{"formula": "MnP-type PdGe", "sg": "Pnma", "case": "(001) surface, 9.5 Å film", "xc": "rev-vdW-DF2", "average DOS within approximately ±0.2 eV of the Fermi level [states/eV per atom]": 0.512}
{"formula": "Nb2WCN2", "sg": "P3m1", "case": "(11-20) surface, 8.8 Å film", "xc": "r2SCAN meta-GGA", "average DOS within approximately ±0.2 eV of the Fermi level [states/eV per atom]": 0.493}
{"formula": "wolfram (W)", "case": "(111) surface plane, film thickness 12.9 Å", "xc": "RPBE", "average DOS within approximately ±0.2 eV of the Fermi level [states/eV per atom]": 0.615}
{"formula": "HfSn2", "sg": "P6222", "case": "(0001) surface plane, film thickness 12.6 Å", "xc": "DFT (PBE)", "average DOS within approximately ±0.2 eV of the Fermi level [states/eV per atom]": 0.553}
{"formula": "palladium diselenide (PdSe2)", "sg": "Pa-3", "case": "(010) surface plane, film thickness 12.5 Å", "xc": "DFT (PBEsol)", "average DOS within approximately ±0.2 eV of the Fermi level [states/eV per atom]": 0.460}
{"formula": "rock-salt LuS", "sg": "Fm-3m", "xc": "DFT (PBEsol)", "average DOS within approximately ±0.2 eV of the Fermi level [states/eV per atom]": 0.406, "mean Fermi velocity ⟨vF⟩ [10⁵ m/s]": 9.551}
{"formula": "iron monoboride (FeB)", "case": "(010)-oriented film, ~7 Å thick", "xc": "r2SCAN meta-GGA", "average DOS within approximately ±0.2 eV of the Fermi level [states/eV per atom]": 0.509, "spin polarization near EF [%]": -54.84, "maximum site-projected spin moment [μ_B]": 2.177}
{"formula": "Ti2GaAl", "sg": "Pmmm", "case": "(110) surface plane, film thickness 11.6 Å", "xc": "DFT (PBE)", "average DOS within approximately ±0.2 eV of the Fermi level [states/eV per atom]": 1.105}
{"formula": "TiB", "sg": "Pnma", "case": "(001) surface, 9.1 Å film", "xc": "DFT (PBEsol)", "average DOS within approximately ±0.2 eV of the Fermi level [states/eV per atom]": 0.727}
{"formula": "HfZr", "case": "(11-20)-oriented film, approximately 8 Å thick, with Mg on the outermost Hf sites", "xc": "DFT (PBEsol)", "average DOS within approximately ±0.2 eV of the Fermi level [states/eV per atom]": 1.151}
{"formula": "ZrTiGe2Si2", "sg": "F222", "case": "(110) surface plane, film thickness 4.4 Å", "xc": "r2SCAN meta-GGA", "average DOS within approximately ±0.2 eV of the Fermi level [states/eV per atom]": 0.428}
{"formula": "WMoN", "sg": "P2/m", "case": "(110) surface, 9.9 Å film", "xc": "DFT (PBE)", "average DOS within approximately ±0.2 eV of the Fermi level [states/eV per atom]": 0.595}
{"formula": "corundum-type Ti2O3", "sg": "R-3c", "case": "(0001) surface, 4.6 Å film", "xc": "DFT (PBEsol)", "average DOS within approximately ±0.2 eV of the Fermi level [states/eV per atom]": 0.620}
{"formula": "TiPdSi2", "sg": "P21/m", "case": "(010) surface plane, film thickness 5.3 Å", "xc": "BLYP", "average DOS within approximately ±0.2 eV of the Fermi level [states/eV per atom]": 0.643}
{"formula": "AgInSn", "sg": "Amm2", "case": "(010) surface plane, film thickness 3.5 Å", "xc": "DFT (PBEsol)", "average DOS within approximately ±0.2 eV of the Fermi level [states/eV per atom]": 0.641}
{"formula": "PtNiCuAl3", "sg": "P4mm", "case": "(110) surface, 4.2 Å film", "xc": "DFT (PBEsol)", "average DOS within approximately ±0.2 eV of the Fermi level [states/eV per atom]": 0.520}
{"formula": "Ti2NbCN2", "sg": "Immm", "case": "(001) surface plane, film thickness 18.3 Å", "xc": "DFT (PBE)", "average DOS within approximately ±0.2 eV of the Fermi level [states/eV per atom]": 0.418}
{"formula": "NiFe", "sg": "P-6m2", "case": "(11-20) surface plane, film thickness 6.2 Å", "xc": "RPBE", "average DOS within approximately ±0.2 eV of the Fermi level [states/eV per atom]": 0.968, "spin polarization near EF [%]": -71.29, "maximum site-projected spin moment [μ_B]": 3.130}
{"formula": "tetragonal tungsten silicide", "case": "(110) surface plane, film thickness 13.6 Å", "xc": "DFT (PBEsol)", "average DOS within approximately ±0.2 eV of the Fermi level [states/eV per atom]": 0.444}
{"formula": "Ni3Sn4", "sg": "C2/m", "xc": "DFT (PBE)", "average DOS within approximately ±0.2 eV of the Fermi level [states/eV per atom]": 0.382}
{"formula": "InLiO", "sg": "P4/mmm", "xc": "DFT (PBE)", "average DOS within approximately ±0.2 eV of the Fermi level [states/eV per atom]": 0.139, "mean Fermi velocity ⟨vF⟩ [10⁵ m/s]": 7.577}
{"formula": "SrAg2Si2", "sg": "I4/mmm", "case": "(100) surface plane, film thickness 4.4 Å", "xc": "DFT (PBE)", "remark": "doubtful", "average DOS within approximately ±0.2 eV of the Fermi level [states/eV per atom]": 0.719}
{"formula": "Ru2IrNi2Al5", "sg": "P4mm", "case": "(110) surface plane, film thickness 8.4 Å", "xc": "DFT-LDA", "average DOS within approximately ±0.2 eV of the Fermi level [states/eV per atom]": 0.618}
{"formula": "AuAg", "sg": "R-3m", "case": "(11-20) surface plane, film thickness 7.2 Å", "xc": "DFT (PBEsol)", "average DOS within approximately ±0.2 eV of the Fermi level [states/eV per atom]": 0.305}
{"formula": "CsCl-type LaHg", "case": "(110) surface plane, film thickness 8.3 Å", "xc": "r2SCAN meta-GGA", "average DOS within approximately ±0.2 eV of the Fermi level [states/eV per atom]": 1.051}
{"formula": "BeHg2Zn", "sg": "P21", "xc": "PW91", "average DOS within approximately ±0.2 eV of the Fermi level [states/eV per atom]": 0.276}
{"formula": "alpha-elemental chromium", "case": "(111) surface plane, film thickness 5.7 Å", "xc": "WC", "remark": "doubtful", "average DOS within approximately ±0.2 eV of the Fermi level [states/eV per atom]": 1.150}
{"formula": "elemental lead (Pb)", "case": "(0001)-oriented film, approximately 12 Å thick, with Ge on the outermost Pb sites", "xc": "PBEsol+SOC", "average DOS within approximately ±0.2 eV of the Fermi level [states/eV per atom]": 0.482}
{"formula": "ReRu", "sg": "R-3m", "case": "(10-10) surface plane, film thickness 4.7 Å", "xc": "DFT (PBEsol)", "average DOS within approximately ±0.2 eV of the Fermi level [states/eV per atom]": 0.871}
{"formula": "B2 cobalt monoaluminide", "sg": "Pm-3m", "xc": "DFT (PBE)", "average DOS within approximately ±0.2 eV of the Fermi level [states/eV per atom]": 0.447, "mean Fermi velocity ⟨vF⟩ [10⁵ m/s]": 3.081}
{"formula": "AlAs", "case": "(001) film, about 8 Å thick", "xc": "optB88-vdW", "average DOS within approximately ±0.2 eV of the Fermi level [states/eV per atom]": 0.556}
{"formula": "YZrPt2", "sg": "Amm2", "case": "(010) surface plane, film thickness 3.5 Å", "xc": "PW91", "average DOS within approximately ±0.2 eV of the Fermi level [states/eV per atom]": 0.695}